| crystal | symmetry | system | method | cell volume per atom [A^3/atom] |
|---|---|---|---|---|
| TiNb4N5 | C2/m | at 3 GPa | PBEsol | 10.2 |
| SrPd$_{5}$Ga$_{2}$ | Immm, No. 71 | biaxially strained by +1.2% in the (100) plane | r2SCAN | 18.1 |